DFT results

optB88-vdW//r²SCAN+rVV10 gives the reaction HfCp(NMe2)3 → C11H22HfN3* + H* (by C-H scission; HfCp(NMe2)3 = (cyclopentadienyl)tris(dimethylamido)hafnium) at a full inhibitor layer of isopropanol (bound by iPrOH → C3H7O* + ½ H2; 4.0 per nm²) on bare W(110) surface (1.48 nm² cell) (remark: not checked against measurements; the top may be a constrained point on the way into the layer) a transition-state energy relative to the separated reactants of 1.27 eV, an activation energy from the adsorbed state of 2.22 eV and a TS energy on the inhibited surface relative to that on the uninhibited surface, each at its best site of 3.79 eV.
optB88-vdW//r²SCAN+rVV10 gives the reaction [C5H8O2]H* + RuO4 → [C5H8O2]ORuO2(OH)* at a full inhibitor layer of pivalic acid (bound by tBuCOOH + OH* → C5H9O2* + H2O; 0.7 per nm²) on methylated amorphous SiO2 (a model of SiOCH), with 2.8 Si-CH3 and 1.4 OH per nm² (1.45 nm² cell) (remark: not checked against measurements; one patch of a glass that a learned potential made; the slab may have a lower form) a transition-state energy relative to the separated reactants of 0.56 eV, an activation energy from the adsorbed state of 1.27 eV and a reaction energy from the separated reactants to the adsorbed products of -1.16 eV.
HSE06-D3(BJ)//r²SCAN+rVV10 gives the reaction [C11H19O2]* + RuO4 → [C11H19O2]O2RuO2* at a full inhibitor layer of 2,2,6,6-tetramethyl-3,5-heptanedione (enol) (bound by Hthd + NH2* → C11H19O2* + NH3; 1.7 per nm²), less one molecule per cell, on non-crystalline Si₃N₄ with 4.3 surface NH₂ and 4.3 surface NH per square nanometer (1.16 nm² cell) (remark: not checked against measurements; its edge-sharing tetrahedra may be unusually reactive; one patch of a glass that a learned potential made; the reference layer relaxed to a lower form; the slab has a lower form) a transition-state energy relative to the separated reactants of -0.30 eV, an activation energy from the adsorbed state of 0.42 eV and a reaction energy from the separated reactants to the adsorbed products of -2.17 eV.
r²SCAN+rVV10 predicts that the reaction Hf(NMe2)4 → C8H23HfN4* + H* (by C-H scission; Hf(NMe2)4 = tetrakis(dimethylamido)hafnium) at a full inhibitor layer of benzotriazole (bound by benzotriazole → C6H5N3*; 1.9 per nm²) on bare Ru(0001) surface (1.57 nm² cell) (remark: not checked against measurements) has a transition-state energy relative to the separated reactants of -0.58 eV, an activation energy from the adsorbed state of 0.83 eV, a TS energy on the inhibited surface relative to that on the uninhibited surface, each at its best site of 3.00 eV and a reaction energy from the separated reactants to the adsorbed products of -1.25 eV.
ωB97M-V//r²SCAN+rVV10 predicts that the reaction O-H* + HfCp2Cl2 → O-Hf(C5H5)2Cl* + HCl (HfCp2Cl2 = dichlorobis(cyclopentadienyl)hafnium) at a full inhibitor layer of (dimethylamino)trimethylsilane (bound by SiMe3(NMe2) + H* → SiC3H9* + C2H7N; 2.5 per nm²), less one molecule per cell, on amorphous HfO₂ surface bearing 6.7 OH groups per nm² (1.19 nm² cell) (remark: not checked against measurements; from a constrained structure, not a true saddle; one patch of a glass that a learned potential made) has a transition-state energy relative to the separated reactants of 0.28 eV, an activation energy from the adsorbed state of 1.53 eV and a TS energy on the inhibited surface relative to that on the uninhibited surface, each at its best site of 0.90 eV.
HSE06-D3(BJ)//r²SCAN+rVV10 predicts that the reaction [C6H5N]H* + Ru(EtCp)2 → [C6H5N]Ru(EtCp)* + EtCpH (Ru(EtCp)2 = bis(ethylcyclopentadienyl)ruthenium) at a full inhibitor layer of aniline (bound by aniline + OH* → C6H6N* + H2O; 3.9 per nm²), less one molecule per cell, on amorphous Ta₂O₅ surface bearing 4.7 OH groups per nm² (1.27 nm² cell) (remark: not checked against measurements; one patch of a glass that a learned potential made; the slab has a lower form) has a transition-state energy relative to the separated reactants of 2.22 eV, a reaction energy from the separated reactants to the adsorbed products of 1.33 eV and an overall energy change of reaction from isolated reactants to isolated products of 2.33 eV.
HSE06-D3(BJ)//r²SCAN+rVV10 predicts that the reaction MoF6 → MoF5* + F* on amorphous Al2O3 with 7.2 F per nm² (1.11 nm² cell) (remark: r2SCAN+rVV10 missed its lab check on barriers; one patch of a glass that a learned potential made; the slab has a lower form) has a transition-state energy relative to the separated reactants of -1.90 eV.
rev-vdW-DF2//r²SCAN+rVV10 gives the reaction HfCp(NMe2)3 → C11H22HfN3* + H* (by C-H scission; HfCp(NMe2)3 = (cyclopentadienyl)tris(dimethylamido)hafnium) at a full inhibitor layer of 3-hexyne (bound by hexyne → C6H9* + ½ H2; 2.7 per nm²), less one molecule per cell, on bare Cu(111) surface (1.48 nm² cell) (remark: not checked against measurements; an unconfirmed saddle; the inhibitors move aside, over an unknown barrier) a transition-state energy relative to the separated reactants of 0.28 eV, an activation energy from the adsorbed state of 1.12 eV and a TS energy on the inhibited surface relative to that on the uninhibited surface, each at its best site of 0.62 eV.
PBE0-D3(BJ) on r²SCAN+rVV10 geometries gives the reaction Si-O + NH3 → Si-NH2 + H-O of one molecule with one Si-O bond in MgSiO₃ in non-crystalline form (at one 1.61 Å bond picked as typical, with the attacked Si bonded to 4 O, and the leaving O to 1 Si and 3 Mg at angles of 82°, 99° and 113° to the bond) (remark: barely checked against measurements; a learned potential made the glass; other bonds change too; probably about 0.2 eV too low, to judge by coupled cluster on molecules; the search is unsure in glasses with a metal; the attacked bond doesn't fully break) an energy of the transition state with respect to the separated reactants (free molecule and glass) of 2.38 eV.
ωB97M-V//r²SCAN+rVV10 predicts that the reaction O-H* + Ru(EtCp)2 → O-Ru(EtCp)* + EtCpH (Ru(EtCp)2 = bis(ethylcyclopentadienyl)ruthenium) at a full inhibitor layer of (dimethylamino)trimethylsilane (bound by SiMe3(NMe2) + H* → SiC3H9* + C2H7N; 3.0 per nm²) on hydroxylated m-ZrO₂(1̄11), bridging OH coverage 4.5 nm⁻² (1.33 nm² cell) (remark: not checked against measurements; from a constrained structure, not a true saddle) has a transition-state energy relative to the separated reactants of 5.64 eV, an activation energy from the adsorbed state of 6.34 eV and a TS energy on the inhibited surface relative to that on the uninhibited surface, each at its best site of 4.63 eV.
optB88-vdW//r²SCAN+rVV10 gives the reaction MoCl5 → MoCl4* + Cl* at a full inhibitor layer of 3-hexyne (bound by hexyne → C6H9* + ½ H2; 3.4 per nm²) on bare Co(0001) surface (1.47 nm² cell) (remark: not checked against measurements; from a constrained structure, not a true saddle) a transition-state energy relative to the separated reactants of -1.17 eV.
r²SCAN+rVV10 predicts that the reaction Si-H + H2 → Si-H + H2 of one molecule with one Si-H bond in Si₃₆N₂₂C₂₈H₅₄ model of a-SiCN:H at 39 at% H (at one 1.49 Å bond picked for a low transition state, with the attacked Si bonded to 1 H, 2 N and 1 C, and the leaving H to 1 Si) (remark: barely checked against measurements; the glass is a bond-switching model; other bonds change too; probably about 0.2 eV too low, to judge by coupled cluster on molecules) has an energy of the transition state with respect to the separated reactants (free molecule and glass) of 2.35 eV and a reaction barrier measured from the molecule's most stable state beside the bond of 2.45 eV.
r²SCAN+rVV10 predicts that the reaction Si-N + H2O → Si-OH + H-N of one molecule with one Si-N bond in amorphous SiOCN (hydrogen content 11 at.%, cell composition Si₄₀O₄₀N₁₈C₁₀H₁₄) (at one 1.68 Å bond picked for a low transition state, with the attacked Si bonded to 3 O and 1 N, and the leaving N to 1 H and 2 Si at angles of 118° and 125° to the bond) (remark: barely checked against measurements; the glass is a bond-switching model; probably about 0.2 eV too low, to judge by coupled cluster on molecules; the attacked bond doesn't fully break) has an energy of the transition state with respect to the separated reactants (free molecule and glass) of 0.11 eV and a reaction barrier measured from the molecule's most stable state beside the bond of 0.78 eV.
rev-vdW-DF2 on r²SCAN+rVV10 geometries gives the reaction Si-O + H2O → Si-OH + H-O of one molecule with one Si-O bond in Na₂Si₂O₅ in non-crystalline form (at one 1.56 Å bond picked as typical, with the attacked Si bonded to 4 O, and the leaving O to 1 Si and 3 Na at angles of 112°, 113° and 144° to the bond) (remark: barely checked against measurements; a learned potential made the glass; other bonds change too; probably about 0.2 eV too low, to judge by coupled cluster on molecules; the search is unsure in glasses with a metal; the attacked bond doesn't fully break; includes a lasting rearrangement of the glass) an energy of the transition state with respect to the separated reactants (free molecule and glass) of 1.06 eV.
optB88-vdW//r²SCAN+rVV10 predicts that the reaction O-H* + Hf(NMe2)4 → O-Hf(NMe2)3* + HNMe2 (Hf(NMe2)4 = tetrakis(dimethylamido)hafnium) at a full inhibitor layer of 3-hexyne (bound by hexyne + H* → C6H11*; 2.8 per nm²), less one molecule per cell, on Cu native-oxide surrogate, Cu₂O(100) with 5.6 bridging OH per square nanometer (1.43 nm² cell) (remark: not checked against measurements) has a transition-state energy relative to the separated reactants of -0.46 eV, an activation energy from the adsorbed state of 0.60 eV, a reaction energy from the separated reactants to the adsorbed products of -1.29 eV and an overall energy change of reaction from isolated reactants to isolated products of -0.93 eV.
rev-vdW-DF2//r²SCAN+rVV10 gives the reaction [C6H6N]* + Ru(PhEt)(Et-chd) → [C6H6N]Ru(PhEt)* + Et-chd (Ru(PhEt)(Et-chd) = (1-ethyl-1,4-cyclohexadiene)(ethylbenzene)ruthenium) at a full inhibitor layer of aniline (bound by aniline → C6H6N* + ½ H2; 4.5 per nm²), less one molecule per cell, on TiN(100) (clean surface) (1.78 nm² cell) (remark: not checked against measurements; from a constrained structure, not a true saddle) a transition-state energy relative to the separated reactants of 1.86 eV.
r²SCAN on r²SCAN+rVV10 geometries gives the reaction Si-O + H2 → Si-H + H-O of one molecule with one Si-O bond in amorphous HfSiO4 (at one 1.62 Å bond picked as typical, with the attacked Si bonded to 4 O, and the leaving O to 2 Si at an angle of 133° to the bond) (remark: barely checked against measurements; a learned potential made the glass; probably about 0.2 eV too low, to judge by coupled cluster on molecules; the search is unsure in glasses with a metal) an energy of the transition state with respect to the separated reactants (free molecule and glass) of 2.68 eV and a reaction barrier measured from the molecule's most stable state beside the bond of 2.65 eV.
rev-vdW-DF2//r²SCAN+rVV10 predicts that the reaction [C5H13O2Si]* + Mo(NtBu)2(NMe2)2 → NMe2* + [C5H13O2Si]Mo(NtBu)2(NMe2)* (Mo(NtBu)2(NMe2)2 = bis(tert-butylimido)bis(dimethylamido)molybdenum) at a full inhibitor layer of trimethoxy(propyl)silane (bound by Si(nPr)(OMe)3 → SiC5H13O2* + CH2O* + ½ H2; 2.0 per nm²) on bare Mo(110) surface (1.54 nm² cell) (remark: not checked against measurements; from a constrained structure, not a true saddle) has a transition-state energy relative to the separated reactants of 2.40 eV and an activation energy from the adsorbed state of 3.17 eV.
r²SCAN+rVV10 predicts that the reaction Si-C + H2O → Si-OH + H-C of one molecule with one Si-C bond in H-free amorphous silicon oxycarbide with 9 at.% C (Si₄₂C₁₀O₆₄ model) (at one 1.94 Å bond picked for a low transition state, with the attacked Si bonded to 3 O and 1 C, and the leaving C to 4 Si at angles of 106°, 110° and 114° to the bond) (remark: barely checked against measurements; the glass is a bond-switching model; probably about 0.2 eV too low, to judge by coupled cluster on molecules) has an energy of the transition state with respect to the separated reactants (free molecule and glass) of 0.42 eV and a reaction barrier measured from the molecule's most stable state beside the bond of 1.02 eV.